Calculated properties

## orthorhombic Ba₂NiN₂ (Fmmm)
r²SCAN results
calculated density: 5.586 g/cc
average distance from each atom to its closest neighbor: 2.157 angstrom
a: 5.803 angstrom
unit cell dimension b: 5.806 angstrom
unit-cell parameter c: 12.75 angstrom
average distance from the Ba site to its 5 nearest neighbors: 2.880 angstrom

## cubic Hf₃As₄ (I4̄3d)
r²SCAN results
calculated density: 10.40 g/cc
average distance from each atom to its closest neighbor: 2.751 angstrom
a: 8.109 angstrom
average distance from the As site to its 9 nearest neighbors: 2.896 angstrom

## rhombohedral CsNO₃ (R3m)
PBEsol results
calculated density: 3.162 g/cc
average distance from each atom to its closest neighbor: 1.631 angstrom
a: 5.858 angstrom
average distance from the Cs site to its 9 nearest neighbors: 3.158 angstrom
measured: CsNO3 (P31): density = 3.69 g/cm³ (298 K)

## tetragonal ordered Cs₀.₅Rb₁.₅Te (P4̄m2)
HSE06 results
calculated density: 3.287 g/cc
average distance from each atom to its closest neighbor: 3.742 angstrom
a: 6.130 angstrom
unit-cell parameter c: 8.666 angstrom
average distance from the Te site to its 8 nearest neighbors: 3.754 angstrom

## orthorhombic Ba₂As₂O₇ (Imma)
r²SCAN results
calculated density: 6.174 g/cc
average distance from each atom to its closest neighbor: 1.959 angstrom
a: 7.427 angstrom
unit cell dimension b: 10.13 angstrom
unit-cell parameter c: 7.668 angstrom
average distance between As and its 6 nearest neighbours: 1.910 angstrom

## hexagonal AuPt (P6̄m2)
r²SCAN results
calculated density: 16.19 g/cc
average distance from each atom to its closest neighbor: 2.701 angstrom
a: 4.147 angstrom
unit-cell parameter c: 2.701 angstrom
average distance from the Pt site to its 8 nearest neighbors: 2.737 angstrom

## tetragonal Y₂AgAl₇ (P4̄m2)
r²SCAN results
calculated density: 4.011 g/cc
average distance from each atom to its closest neighbor: 2.673 angstrom
a: 4.184 angstrom
unit-cell parameter c: 11.22 angstrom
average distance from the Y site to its 16 nearest neighbors: 3.353 angstrom

## PtAg2Cu4 (I4/mmm)
r²SCAN results
calculated density: 10.43 g/cc
average distance from each atom to its closest neighbor: 2.635 angstrom
a: 5.398 angstrom
unit-cell parameter c: 7.267 angstrom
average distance from the Ag site to its 10 nearest neighbors: 2.648 angstrom

## SrCu2SiSSe3 (P1)
r²SCAN results
calculated density: 4.673 g/cc
average distance from each atom to its closest neighbor: 2.361 angstrom
a: 6.055 angstrom
unit cell dimension b: 6.156 angstrom
unit-cell parameter c: 6.341 angstrom
average distance from the Cu site to its 5 nearest neighbors: 2.579 angstrom

## Ga2NP (Pmm2)
r²SCAN results
calculated density: 4.986 g/cc
average distance from each atom to its closest neighbor: 2.075 angstrom
a: 3.515 angstrom
unit cell dimension b: 10.77 angstrom
unit-cell parameter c: 4.867 angstrom
average distance from the Ga site to its first coordination shell: 2.116 angstrom

## tetragonal YTiRh₂ (P4/mmm)
r²SCAN results
calculated density: 8.248 g/cc
average distance from each atom to its closest neighbor: 2.746 angstrom
a: 3.135 angstrom
unit-cell parameter c: 7.017 angstrom
average distance from the Rh site to its 13 nearest neighbors: 2.935 angstrom

## orthorhombic Al₂B₃N₄As (Imm2)
r²SCAN results
calculated density: 3.966 g/cc
average distance from each atom to its closest neighbor: 1.770 angstrom
a: 2.935 angstrom
unit cell dimension b: 2.943 angstrom
unit-cell parameter c: 21.07 angstrom
average distance from the As site to its 4 nearest neighbors: 1.966 angstrom

## rhombohedral LiRuBr₆ (R3̄)
r²SCAN results
remark: not the ground state
calculated density: 4.543 g/cc
average distance from each atom to its closest neighbor: 2.507 angstrom
a: 6.497 angstrom
unit-cell parameter c: 17.62 angstrom
average distance from the Br site to its 2 nearest neighbors: 2.609 angstrom

## orthorhombic Fe₆Al₃VSi₂ (Cmmm)
r²SCAN results
calculated density: 6.605 g/cc
average distance from each atom to its closest neighbor: 2.392 angstrom
a: 3.944 angstrom
unit cell dimension b: 11.83 angstrom
unit-cell parameter c: 5.638 angstrom
average distance between Si and its 8 nearest neighbours: 2.379 angstrom

## CdMn2TiO6 (R3)
HSE06 results
calculated density: 5.556 g/cc
average distance from each atom to its closest neighbor: 1.941 angstrom
a: 5.115 angstrom
unit-cell parameter c: 14.49 angstrom
average distance from the Ti site to its 6 nearest neighbors: 1.965 angstrom

## LiInSb (P-3m1)
r²SCAN results
calculated density: 4.868 g/cc
average distance from each atom to its closest neighbor: 2.832 angstrom
a: 4.547 angstrom
unit-cell parameter c: 9.280 angstrom
average distance from the Sb site to its 7 nearest neighbors: 2.877 angstrom

## tetragonal Ag₂RaSiS₄ (I4̄2m)
r²SCAN results
calculated density: 5.215 g/cc
average distance from each atom to its closest neighbor: 2.398 angstrom
a: 6.774 angstrom
unit-cell parameter c: 8.299 angstrom
average distance from the Ag site to its 4 nearest neighbors: 2.624 angstrom

## tetragonal TiTaMg₂ (P4/mmm)
r²SCAN results
calculated density: 6.015 g/cc
average distance from each atom to its closest neighbor: 2.837 angstrom
a: 2.837 angstrom
unit-cell parameter c: 9.517 angstrom
average distance from the Mg site to its 12 nearest neighbors: 3.020 angstrom

## tetragonal Ru₃Ni₂Al₅ (P4/mmm)
r²SCAN results
calculated density: 7.253 g/cc
average distance from each atom to its closest neighbor: 2.528 angstrom
a: 2.973 angstrom
unit-cell parameter c: 14.39 angstrom
average distance from the Ni site to its 14 nearest neighbors: 2.686 angstrom

## TiZr3O8 (I-42m)
r²SCAN results
calculated density: 5.615 g/cc
average distance from each atom to its closest neighbor: 1.981 angstrom
a: 5.041 angstrom
unit-cell parameter c: 10.46 angstrom
average distance from the Ti site to its 4 nearest neighbors: 1.851 angstrom

## La2ZnAl3 (R-3m)
r²SCAN results
calculated density: 5.351 g/cc
average distance from each atom to its closest neighbor: 3.008 angstrom
a: 5.731 angstrom
unit-cell parameter c: 13.88 angstrom
average distance from the La site to its 16 nearest neighbors: 3.385 angstrom

## orthorhombic CoPd₂Ni₃As₃ (Amm2)
r²SCAN results
calculated density: 9.451 g/cc
average distance from each atom to its closest neighbor: 2.363 angstrom
a: 3.564 angstrom
unit cell dimension b: 10.49 angstrom
unit-cell parameter c: 6.319 angstrom
average distance between Co and its 11 nearest neighbours: 2.668 angstrom

## trigonal ordered ZrSSe₀.₅Te₀.₅ (P3m1)
r2SCAN+rVV10 results
calculated density: 4.912 g/cc
average distance from each atom to its closest neighbor: 2.642 angstrom
a: 3.775 angstrom
unit-cell parameter c: 12.41 angstrom
average distance from the Zr site to its 6 nearest neighbors: 2.683 angstrom

## hexagonal TaCuSe₂ (P6₃mc)
r²SCAN results
calculated density: 8.954 g/cc
average distance from each atom to its closest neighbor: 2.413 angstrom
a: 3.530 angstrom
unit-cell parameter c: 13.83 angstrom
average distance from the Ta site to its 7 nearest neighbors: 2.673 angstrom

## rhombohedral InTaF₆ (R3̄)
PBEsol results
calculated density: 3.348 g/cc
average distance from each atom to its closest neighbor: 2.015 angstrom
a: 6.594 angstrom
unit-cell parameter c: 16.19 angstrom
average distance from the In site to its 6 nearest neighbors: 2.757 angstrom

## orthorhombic ScIn₃Bi₂O₄ (Amm2)
r²SCAN results
calculated density: 7.679 g/cc
average distance from each atom to its closest neighbor: 2.367 angstrom
a: 5.302 angstrom
unit cell dimension b: 5.308 angstrom
unit-cell parameter c: 13.39 angstrom
average distance between Sc and its 4 nearest neighbours: 2.044 angstrom

## rhombohedral ordered Zr₀.₂₅Ti₀.₇₅F₂ (R3m)
HSE06+D3 results
calculated density: 4.411 g/cc
average distance from each atom to its closest neighbor: 2.099 angstrom
a: 5.774 angstrom
unit-cell parameter c: 15.13 angstrom
average distance between Ti and its 6 nearest neighbours: 2.096 angstrom
average distance between Zr and its 6 nearest neighbours: 2.164 angstrom

## rhombohedral Na₃Sc₂AlSb₃H₃ (R3)
r²SCAN results
calculated density: 3.425 g/cc
average distance from each atom to its closest neighbor: 2.157 angstrom
a: 8.164 angstrom
unit-cell parameter c: 13.96 angstrom
average distance from the Na site to its 3 nearest neighbors: 2.813 angstrom

## tetragonal Zr₅GeTa₂C₂ (I4/mmm)
r²SCAN results
calculated density: 8.445 g/cc
average distance from each atom to its closest neighbor: 2.393 angstrom
a: 6.503 angstrom
unit-cell parameter c: 8.506 angstrom
average distance between Zr and its 2 nearest neighbours: 2.268 angstrom
average distance between Ge and its 2 nearest neighbours: 2.109 angstrom

## rhombohedral NaNCO (R3̄)
r²SCAN results
calculated density: 1.517 g/cc
average distance from each atom to its closest neighbor: 1.493 angstrom
a: 16.16 angstrom
unit-cell parameter c: 5.665 angstrom
average distance from the Na site to its 2 nearest neighbors: 2.384 angstrom

## trigonal HfNbSi₂C₄ (P3m1)
r²SCAN results
calculated density: 6.149 g/cc
average distance from each atom to its closest neighbor: 1.969 angstrom
a: 3.272 angstrom
unit-cell parameter c: 10.94 angstrom
average distance from the Nb site to its 4 nearest neighbors: 2.063 angstrom

## monoclinic BePbSn₂Te₄ (P2/m)
r²SCAN results
calculated density: 6.666 g/cc
average distance from each atom to its closest neighbor: 2.918 angstrom
a: 7.460 angstrom
unit cell dimension b: 4.437 angstrom
unit-cell parameter c: 7.656 angstrom
angle between the a and c axes of the conventional cell: 108.6 degrees